hydroxylated α-cristobalite SiO2(101) (single silanols, 4.9 OH/nm²), reaction O-Al(NMe2)2* + H2O → O-Al(NMe2)(OH)* + HNMe2 (co-reactant's ligand exchange; following O-H* + Al(NMe2)3 → O-Al(NMe2)2* + HNMe2; the grafted Al is bonded to one O and one OH of the surface), cell area 1.63 nm²
functional: RPBE//r²SCAN+rVV10
remark: not checked against measurements; includes a rearrangement after desorption; other bonds change too
gaseous product desorption energy: -0.96 eV

Si(100)(2×1)-Cl, one Cl atop each dimer atom, etch step (*Si)SiCl3 + *Si-Cl → *Si-*Si + SiCl4(g), where the two that stay were already bonded before the step (SiCl4 leaving, with a neighbour's Cl; once the site has reacted with 2 Cl2; Ge in place of one of the site's Si neighbours), 1.18 nm² supercell
functional: HSE06-D3(BJ)//r²SCAN+rVV10
remark: r2SCAN+rVV10 missed its lab check on desorption; a better way to the gas may need less; a ligand bridges two atoms, which the equation doesn't show; includes the strain of a crowded layer; other bonds change too
E_des of the gaseous product: 0.43 eV